Calculated properties

crystal & symmetry & case & functional & result \\
\hline
CdSnZn2Te4 & I-4 & (100)-oriented surface, 9.8 Å thick layer & hybrid DFT (HSE06) & calculated band gap 1.38 eV \\
LaY2InO & P4/mmm & neutral B at an interstitial site, supercell of 30 atoms & hybrid DFT (HSE06) & density of electronic states g(E) within roughly 0.4 eV on either side of the Fermi level 0.477 states/eV per atom \\
MgCr5TeSe7 & R3m & - & DFT (PBEsol) & average volume per atom 21.4 Å^3/atom \\
Fe7Co2 & P-3m1 & - & hybrid DFT (HSE06) & magnetic moment 2.54 μB per atom \\